Simulation summary

formula, symmetry, theory, "computed min. direct gap (G0W0, incl. SOC) [eV]", computed difference between the direct and fundamental band gaps (G0W0+SOC) [eV]
Li2SnTe3, Cmc21, G₀W₀@r²SCAN (with r²SCAN's spin-orbit coupling added), 2.21, 0.36
Sr₄GeTe₂, I4̄2d, G₀W₀@r²SCAN (with r²SCAN's spin-orbit coupling added), 1.74, 0.02
ordered Bi₂Te₀.₅S₂.₅, C2/m, G₀W₀@r²SCAN (with r²SCAN's spin-orbit coupling added), 0.42, 0.03
SiNBr, Pbca, G₀W₀@r²SCAN (with r²SCAN's spin-orbit coupling added), 6.92, 0.00
orthorhombic perovskite ZrBaS₃, -, G₀W₀@r²SCAN (with r²SCAN's spin-orbit coupling added), 2.02, 0.00
Mg3Sc2Si3O12, Ia-3d, G₀W₀@r²SCAN, 7.73, 0.00
Pb₃Se₂Cl₂, C2/m, G₀W₀@r²SCAN (with r²SCAN's spin-orbit coupling added), 1.64, 0.00
Bi₂Sr₂O₇, Imma, G₀W₀@r²SCAN (with r²SCAN's spin-orbit coupling added), 2.10, 0.16
AlIn₂As₃, Cmc2₁, G₀W₀@r²SCAN (with r²SCAN's spin-orbit coupling added), 1.29, 0.00
scheelite-type ZrGeO₄, -, G₀W₀@r²SCAN (with r²SCAN's spin-orbit coupling added), 6.48, 0.16
SnTl₄S₃, Pna2₁, G₀W₀@r²SCAN (with r²SCAN's spin-orbit coupling added), 1.37, 0.17
Ga₃SbSeS₂, Cm, G₀W₀@r²SCAN (with r²SCAN's spin-orbit coupling added), 1.33, 0.23
Sr5GeSb2, Pnma, G₀W₀@r²SCAN (with r²SCAN's spin-orbit coupling added), 0.98, 0.00
KNaBi4V2O12, P1, G₀W₀@r²SCAN (with r²SCAN's spin-orbit coupling added), 4.42, 0.05
monoclinic As₂Te₃, -, G₀W₀@r²SCAN (with r²SCAN's spin-orbit coupling added), 0.69, 0.07
Al₂MgSbAsSe₄, R3m, G₀W₀@r²SCAN (with r²SCAN's spin-orbit coupling added), 2.08, 0.12